Computed values

Q: What does r2SCAN+SOC give for Cd3Se2Te (P3m1)?
A: The average volume per atom is 30.9 Å³/atom.

Task: estimate the HSE06 hybrid DFT result for PtBaH2 (#166).
Answer: average volume per atom 19.4 Å³/atom